Calculated properties

Crystal	Space group	System	Theory	Remark	Relaxation volume in charge state 0 [Å^3]	dE_f/dε for biaxial strain in the (001) plane, tension positive, q = 0 [meV/%]	Strain derivative of the defect formation energy under uniaxial tension along [100], charge state 0 [meV/%]
monoclinic ZrO$_{2}$	#14	tin atom occupying a zirconium lattice site (Sn$_{\mathrm{Zr}}$), minimum-energy configuration at every charge state	HSE06	not checked against measurements	-0.1	42	4